* Ge4Te3S (R3m), temperature: 300, bands: hse06, doping: 19: Boltzmann transport at a constant relaxation time (r2SCAN's bands fitted to HSE06's, with spin-orbit coupling) n-type Seebeck coefficient S (10¹⁹ cm⁻³, 300 K, CRTA) -218 uV/K, transport effective mass at an electron density of 10¹⁹ cm⁻³ and 300 K 0.30 m_e, Fermi surface complexity factor at an electron concentration of 10¹⁹ cm⁻³ and 300 K 2.3, n-type PF_max (300 K, τ = 10 fs) 4.8 μW/(cm K²), best-axis power factor S²σ at optimal electron doping at room temperature for a relaxation time of 10 fs 5.4 μW/(cm K²), peak σS² along the most favorable axis relative to σS² along the least favorable axis at equal n-type doping (300 K) 1.2